* WTi₂Al₃La₄Ba₂O₁₈ [P1]: HSE theoretical minimum vertical gap between the valence and conduction bands 1.31 eV, mass density 6.87 g/cm^3, E_hull (compound itself excluded from the hull) 103 meV atom⁻¹
* NiCa₄O₅ [Pmc2₁]: HSE (remark: the magnetic order is undecided) magnetization M 0.00 μB/atom
* CuFeMn₂N [P4/mmm]: r²SCAN (remark: the magnetic order is undecided) magnetization M 1.93 μB/atom
* niobium(III) oxide [C2/c]: r²SCAN shear modulus of elasticity 114 GPa, E 294 GPa
* Ni3HfO5 [P21/c]: r2SCAN+U largest local moment 1.68 Bohr magnetons, energy gain of the FM state over the most stable alternative spin configuration -73 meV per magnetic atom
* Ni₂MgCuO₄ [I4/mmm]: r2SCAN+U (remark: the magnetic order is undecided) magnetization M 0.00 μB/atom
* V9Os3Ir2B22 [P-6m2]: r²SCAN V/N 8.7 Å³ per atom
* NbCrYO₇ [P-1]: r2SCAN+rVV10 V/N 13.2 Å³ per atom
* Pb₂F₃ [Im-3m]: r2SCAN+rVV10 (remark: the magnetic order is undecided) magnetization M 0.04 μB/atom
* MnTi2O6 [P42/mnm]: HSE theoretical minimum vertical gap between the valence and conduction bands 2.37 eV, mass density 4.59 g/cm^3, E_hull (compound itself excluded from the hull) 33 meV atom⁻¹
* AlFe₆VZr₄ [P-3m1]: GGA-PBEsol mass density 7.57 g/cm^3, E_hull (compound itself excluded from the hull) 9 meV atom⁻¹, DOS at the Fermi level 0.74 per eV per atom
* AlInSe₂S [Cc]: r2SCAN+rVV10 mass density 4.26 g/cm^3, E_hull (compound itself excluded from the hull) 44 meV atom⁻¹, crystal binding energy relative to isolated atoms 3.86 eV/atom
* tetragonal molybdenum nickel boride: r²SCAN mass density 8.80 g/cm^3, E_hull (compound itself excluded from the hull) 65 meV atom⁻¹, crystal binding energy relative to isolated atoms 6.10 eV/atom, DOS at the Fermi level 0.39 per eV per atom [experiment: Mo2NiB2 (Immm): density = 8.4 g/cm³]
* ScSn2SbS6 [P21]: HSE06+D3 formation energy per atom -0.89 eV/atom
* WIn₄O₅ [P-3m1]: r²SCAN formation energy per atom -1.28 eV/atom
* Nb₂Zn₂Se₅ [P1]: r2SCAN+rVV10 mass density 5.94 g/cm^3, E_hull (compound itself excluded from the hull) 88 meV atom⁻¹, crystal binding energy relative to isolated atoms 4.24 eV/atom, DOS at the Fermi level 0.17 per eV per atom